{"compound": "γ-Ge3N4", "space_group": "Fd-3m", "system": "neutral Ge vacancy (6-fold site), 28-atom cell", "method": "SCAN", "M_tot per cell [Bohr magnetons]": 3.998, "largest single-site spin moment (m_max) [Bohr magnetons]": 0.476}
{"compound": "vacancy-ordered double perovskite Cs2SnCl6", "system": "In_Sn, 1 in every 4 substituted", "method": "DFT-PBE", "remark": "doubtful: the moment doesn't fit the electron count, so bands are partly filled on this k-mesh", "M_tot per cell [Bohr magnetons]": 0.505, "largest single-site spin moment (m_max) [Bohr magnetons]": 0.028}
{"compound": "In2GaAl3N6", "space_group": "Cm", "system": "neutral N vacancy (site 3 of 6), 36-atom cell", "method": "DFT-PBEsol", "remark": "doubtful", "M_tot per cell [Bohr magnetons]": 0.331, "largest single-site spin moment (m_max) [Bohr magnetons]": 0.035}
{"compound": "ordered Mg0.5Cd0.5In2O4", "space_group": "#216", "system": "Mg_In[0], supercell size: 28 atoms", "method": "DFT-PBEsol", "M_tot per cell [Bohr magnetons]": 0.999, "largest single-site spin moment (m_max) [Bohr magnetons]": 0.136}
{"compound": "HfNCl", "space_group": "#166", "system": "Va_Cl[0], supercell size: 24 atoms", "method": "PBE+D3(BJ)", "remark": "doubtful", "M_tot per cell [Bohr magnetons]": 0.248, "largest single-site spin moment (m_max) [Bohr magnetons]": 0.036}
{"compound": "ordered W0.5Mo0.5SSe", "system": "Cl_Se in a sheet, doped with 12.5% chlorine, biaxially strained in-plane by +2.25%", "method": "DFT-HSE06", "remark": "doubtful", "M_tot per cell [Bohr magnetons]": 1, "largest single-site spin moment (m_max) [Bohr magnetons]": 0.391}
{"compound": "ordered AlSe0.625S0.375", "space_group": "#156", "system": "Cd_Al (site 5 of 8), 1 in every 24 substituted", "method": "PBE+D3(BJ)", "remark": "doubtful", "M_tot per cell [Bohr magnetons]": 0.125, "largest single-site spin moment (m_max) [Bohr magnetons]": 0.011}
{"compound": "perovskite KMgF3", "space_group": "Pm-3m", "system": "neutral K vacancy, 40-atom cell", "method": "PW91", "remark": "doubtful", "M_tot per cell [Bohr magnetons]": 0.000, "largest single-site spin moment (m_max) [Bohr magnetons]": 0.000}
{"compound": "Hf2ZrSi3N8", "space_group": "#1", "system": "Va_N[0] (site 8 of 8), supercell size: 28 atoms", "method": "DFT-r2SCAN", "M_tot per cell [Bohr magnetons]": 1, "largest single-site spin moment (m_max) [Bohr magnetons]": 0.099}
{"compound": "21R-SiC", "space_group": "#160", "system": "B_C (site 5 of 7), 4.76% B-doped", "method": "DFT-PBE", "remark": "doubtful", "M_tot per cell [Bohr magnetons]": 0.174, "largest single-site spin moment (m_max) [Bohr magnetons]": 0.030}
{"compound": "Zn2Sn3O8", "space_group": "#186", "system": "N_O (next to 3 Sn), 1 in every 16 substituted", "method": "DFT-r2SCAN", "M_tot per cell [Bohr magnetons]": 1, "largest single-site spin moment (m_max) [Bohr magnetons]": 0.553}
{"compound": "SrSe", "space_group": "#139", "system": "La_Sr, biaxial ε∥ = +3% on (001), doping level 1/16", "method": "DFT-HSE06", "remark": "doubtful", "M_tot per cell [Bohr magnetons]": 0.248, "largest single-site spin moment (m_max) [Bohr magnetons]": 0.042}
{"compound": "ordered Sn1.5Ge1.5N4", "space_group": "#146", "system": "C_N (next to 3 Ge), 1 in every 16 substituted", "method": "LAK", "M_tot per cell [Bohr magnetons]": 1, "largest single-site spin moment (m_max) [Bohr magnetons]": 0.432}
{"compound": "ordered In0.5Ga0.5Se", "space_group": "#164", "system": "Pb_In, 1 in every 8 substituted", "method": "PBE+D3(BJ)", "remark": "doubtful: the moment doesn't fit the electron count, so bands are partly filled on this k-mesh", "M_tot per cell [Bohr magnetons]": 0.556, "largest single-site spin moment (m_max) [Bohr magnetons]": 0.109}
{"compound": "ordered Sn0.5Si0.5C", "space_group": "#156", "system": "Va_Sn[0] (site 2 of 2), supercell size: 32 atoms", "method": "DFT-PBEsol", "remark": "doubtful: the moment doesn't fit the electron count, so bands are partly filled on this k-mesh", "M_tot per cell [Bohr magnetons]": 0.687, "largest single-site spin moment (m_max) [Bohr magnetons]": 0.149}
{"compound": "ordered Sc0.75Al0.25N", "space_group": "#221", "system": "O_i[0], supercell size: 32 atoms", "method": "DFT-PBE", "remark": "doubtful: the moment doesn't fit the electron count, so bands are partly filled on this k-mesh", "M_tot per cell [Bohr magnetons]": 1.85, "largest single-site spin moment (m_max) [Bohr magnetons]": 0.249}